{"formula": "InGaP2", "sg": "No. 166", "case": "(11-20) surface, 4.0 Å slab", "xc": "PBEsol", "surface energy γ [J/m^2]": 0.67}
{"formula": "Nb6PtAl", "sg": "No. 200", "case": "point defect Sn_{Al}, 1 out of 4", "xc": "PBEsol", "substitution energy E_sub [eV]": 0.22}
{"formula": "Co2PtAl3", "case": "(110) film, about 8 Å thick (on the ordered crystal's own axes), with Ru for the outermost Al", "xc": "HISS", "net magnetic moment μ [Bohr magnetons per atom]": 1.08}
{"formula": "RuCoGaSi", "sg": "No. 216", "xc": "r²SCAN", "mean density of states in a window of roughly ±0.4 eV centred on EF [states/eV per atom]": 0.440}
{"formula": "CdHgS2", "sg": "No. 33", "case": "(100) surface, 7.2 Å slab", "xc": "r²SCAN", "surface energy γ [J/m^2]": 0.29}
{"formula": "D022 NbAl3", "sg": "I4/mmm", "case": "Cu substituting for Al (site 2 of 2), 1 in 27", "xc": "r2SCAN+rVV10", "substitution energy E_sub [eV]": 0.81}
{"formula": "ScZn3GaO6", "sg": "No. 160", "case": "point defect V_{Zn}^{×} (site 3 of 3), 33-atom cell, μi = μi(pure element)", "xc": "PBEsol", "E_f [eV]": 5.71}
{"formula": "Mn2Zr2CGe2", "sg": "No. 139", "case": "point defect V_{Mn}^{×}, simulation box of 35 atoms", "xc": "PBEsol", "mean density of states in a window of roughly ±0.4 eV centred on EF [states/eV per atom]": 0.690, "spin polarization P close to the Fermi level [%]": -0.69, "net spin magnetisation per cell [μ_B]": 10.09, "maximum local spin moment [μ_B]": 1.055}
{"formula": "GaTaO4", "sg": "No. 12", "case": "(100) surface, 6.0 Å slab", "xc": "HSE06", "average nearest-neighbor distance [Å]": 1.862, "slab thickness between the outermost nuclei [Å]": 5.928, "shortest interatomic distance [Å]": 1.748}
{"formula": "BaSiO3", "sg": "No. 19", "case": "(001) surface, 12.4 Å slab", "xc": "PBEsol", "E_vac − E_VBM [eV]": 5.02}
{"formula": "Ti2CoNiSi2", "sg": "Pmc21", "xc": "r²SCAN", "mean bond length at the Ni site for 4-fold coordination [Å]": 2.314}
{"formula": "RbCuCl3", "sg": "No. 139", "case": "(100) surface, 13.6 Å slab", "xc": "r2SCAN+SOC", "remark": "doubtful: it includes the strain energy of another functional's geometry", "surface energy γ [J/m^2]": 0.20}
{"formula": "CaBiO2I", "sg": "No. 107", "case": "(100) surface, 8.0 Å slab", "xc": "r²SCAN", "CBM depth below vacuum [eV]": 2.85}
{"formula": "Cs3F2Cl", "sg": "No. 164", "case": "(11-20) surface, 11.0 Å slab", "xc": "r2SCAN+D4", "surface energy γ [J/m^2]": 0.26}
{"formula": "In5AlSb6", "sg": "No. 156", "xc": "r²SCAN", "lattice parameter a [Å]": 4.588, "unit-cell parameter c [Å]": 22.49}
{"formula": "ScRhAu2", "sg": "I-4m2", "case": "(100) surface, 6.1 Å film", "xc": "SG4", "mean density of states in a window of roughly ±0.2 eV centred on EF [states/eV per atom]": 0.577}
{"formula": "Mg3Ru2Ga3", "sg": "No. 189", "case": "point defect Co_{Ru}, 1 out of 6", "xc": "mBEEF", "mean density of states in a window of roughly ±0.4 eV centred on EF [states/eV per atom]": 0.474}
{"formula": "Hf6InGaN", "sg": "No. 216", "xc": "PBEsol", "mean density of states in a window of roughly ±0.4 eV centred on EF [states/eV per atom]": 0.774, "Hill shear modulus [GPa]": 45.95, "VRH Young's modulus [GPa]": 124.3, "largest normal-mode wavenumber at the simulation cell's Brillouin-zone center [cm⁻¹]": 502.1, "energy relative to the composition-weighted average of Hf6In2N and Hf6Ga2N in their Fm-3m forms [meV/atom]": 7.551, "Voigt-Reuss-Hill Poisson ratio ν_VRH": 0.352}
{"formula": "Al3GaGe4Se4", "sg": "No. 6", "xc": "HSE06+D3(BJ)", "computed band gap [eV]": 1.33}
{"formula": "LaPd8Cu4", "sg": "C2/m", "case": "neutral Pd-on-Cu antisite, 26-atom cell, from the pure elements", "xc": "rev-vdW-DF2", "remark": "doubtful: it includes the strain energy of another functional's geometry", "E_f [eV]": 0.42}
{"formula": "CsZnInP2", "sg": "No. 12", "xc": "r2SCAN+D4+SOC", "remark": "doubtful: it includes the strain energy of another functional's geometry", "formation energy [eV per atom]": -0.45}
{"formula": "Ca4Pd3PtIn2", "sg": "P1", "xc": "PBEsol", "formation energy [eV per atom]": -0.75}
{"formula": "MgMoPt6", "sg": "No. 123", "case": "point defect Mg_{Pt}^{×} (next to 4 Mo and 8 Pt), simulation box of 32 atoms", "xc": "SCAN", "mean density of states in a window of roughly ±0.4 eV centred on EF [states/eV per atom]": 0.591}
{"formula": "Mo2Co5Rh", "sg": "No. 38", "xc": "MACE-MPA-0 (machine-learned potential)", "formation energy [eV per atom]": -0.05}